[PBEsol] Nb3Ru4Cu [No. 139], (100) slab, d_slab = 6.6 Å: surface energy = 2.65 J/m2
[HSE06] Cu2HgSiS3Se [No. 8]: CBM effective mass = 0.19 m_0
[r2SCAN] LaCo [P63/mmc], Ru substituting for Co, 1 in 16: electronic density of states near the Fermi level (within about 0.4 eV) = 0.585 states/eV per atom, near-EF spin polarization = 8.56 %, net spin magnetic moment per cell = 7.973 Bohr magnetons, largest on-site spin moment = 1.139 Bohr magnetons
[PET-OMat-S (machine-learned potential)] Co2AgAl2 [R3m], neutral Co vacancy (next to 6 Al and 6 Co), 35-atom cell, from the pure elements: E_f = 1.18 eV
[r2SCAN] Pt4AuCu [No. 123], (110) slab, d_slab = 7.8 Å: surface energy = 1.83 J/m2
[HSE06] RbNa2Au3Sb2 [No. 166]: theoretical electronic band gap = 0.77 eV
[HSE12s] BaCo2P2O8 [No. 148], neutral P-on-Co antisite, 52-atom host supercell: theoretical E_gap (HOMO-LUMO) = 2.450 eV, net spin magnetic moment per cell = 20 Bohr magnetons, largest on-site spin moment = 2.732 Bohr magnetons
[r2SCAN] Rh3Pd [No. 139], neutral Rh vacancy defect (site 2 of 2), 32-atom host supercell: average outward breathing displacement of the defect's nearest neighbours = -0.022 angstrom, largest host-atom relaxation distance = 0.074 angstrom
[PBEsol] manganese monogermanide (MnGe) [No. 191], (10-10) slab, d_slab = 11.6 Å: vacuum work function = 4.47 eV
[r2SCAN] Sn4As3S [No. 65], neutral B at an interstitial site, supercell size: 32 atoms, reference: pure elements: E_f = 1.69 eV
[HSE06] KTl2Br3 [No. 12], Te atom occupying a Br lattice site (site 2 of 2), substitution level 1/15: length of lattice vector a = 8.186 angstrom, b = 14.37 angstrom, unit cell dimension c = 4.776 angstrom, average distance from the dopant site to its 6 nearest neighbors = 3.369 angstrom, atomic volume change ΔΩ/Ω0 = -0.071 %
[HISS] FeAlGe [No. 129], (001) slab, d_slab = 5.5 Å: theoretical electronic band gap = 0.00 eV
[r2SCAN] CsAuCdSe2 [C2/m], neutral Cd vacancy, 30-atom cell: average outward breathing displacement of the defect's nearest neighbours = 0.012 angstrom, largest host-atom relaxation distance = 0.298 angstrom
[PBEsol] ordered Sc0.625In0.25Al0.125N [No. 10], neutral Sc-on-In antisite (site 2 of 2), supercell size: 32 atoms, reference: pure elements: E_f = -4.51 eV
[r2SCAN] TiPd2In [No. 225], Au atom occupying a Pd lattice site, substitution level 1/16: electronic density of states near the Fermi level (within about 0.4 eV) = 0.706 states/eV per atom
[SevenNet-l3i5 (machine-learned potential)] InCrO2 [No. 166]: shear modulus (VRH average) = 48.99 GPa, VRH Young's modulus = 127.8 GPa, c11 = 197.8 GPa, c12 = 71.68 GPa, c13 = 36.49 GPa, c33 = 301.9 GPa
[r2SCAN+SOC] Pt4AgZn5 [No. 123], (101) slab, d_slab = 8.4 Å: electronic density of states near the Fermi level (within about 0.2 eV) = 0.316 states/eV per atom
[PBEsol] Sc8PdCu2 [No. 12]: electronic density of states near the Fermi level (within about 0.4 eV) = 0.984 states/eV per atom
[PBEsol] Sc6Rh5Ge [No. 71], (001) slab, d_slab = 13.7 Å: electronic density of states near the Fermi level (within about 0.2 eV) = 0.563 states/eV per atom
[PBEsol] Ir2CuAl4 [No. 166], neutral Cu vacancy defect, 49-atom host supercell: electronic density of states near the Fermi level (within about 0.4 eV) = 0.290 states/eV per atom
[HSE06] ordered In0.875Ga0.125P0.875As0.125 [No. 6], neutral In vacancy defect (site 5 of 7), 32-atom host supercell (remark: doubtful: a hybrid seldom loses a moment, so this one has probably kept a false state from its start): theoretical largest energy gap near the Fermi level = 0.938 eV, theoretical E_gap (HOMO-LUMO) = 0.000 eV, net spin magnetic moment per cell = 0.000 Bohr magnetons, largest on-site spin moment = 0.001 Bohr magnetons
[PBEsol] Zn8SSe7 [R3m], neutral Se vacancy (site 5 of 7), 48-atom cell, from the pure elements: E_f = 3.44 eV
[r2SCAN+SOC] NbAu2 [No. 191], (11-20) slab, d_slab = 6.9 Å: electronic density of states near the Fermi level (within about 0.2 eV) = 0.878 states/eV per atom
[MACE-MPA-0 (machine-learned potential)] Ca3CuN2O [P4/mmm]: c44 = 20.18 GPa, Poisson's ratio from the Hill-averaged bulk and shear moduli = 0.301, vL (polycrystal) = 6.122 km/s, isotropic aggregate VS = 3.267 km/s, Debye temperature (elastic) = 438.6 K
[HISS] La3Cr2N6 [No. 139], (101) slab, d_slab = 11.2 Å (remark: doubtful): largest on-site spin moment = 1.894 Bohr magnetons
[r2SCAN] KBiTe2 [No. 166], (11-20) slab, d_slab = 4.5 Å: surface energy = 0.21 J/m2
[SevenNet-0+D3(BJ) (machine-learned potential)] SiSbSe3 [No. 148] (remark: without LO-TO splitting): highest Γ-point phonon frequency = 483 1/cm
[BEEF-vdW] CdHg2S3 [No. 8], neutral Hg vacancy defect, supercell size: 30 atoms, reference: pure elements (remark: doubtful: it includes the strain energy of another functional's geometry): E_f = 1.60 eV
[r2SCAN] Sr2OTe [Cmcm], (110) surface, 16.2 Å film: electron affinity = 2.31 eV
[HSE06] SrAu2ZnGa [No. 119], Cd atom occupying a Ga lattice site, substitution level 1/5: substitution energy = 0.26 eV
[PBEsol] IrCu7 [No. 47]: theoretical electronic band gap = 0.00 eV
[MACE-MPA-0 (machine-learned potential)] ScCoFeSi2 [I-4m2], Os substituting for Fe, 1 in 5: substitution energy = 0.07 eV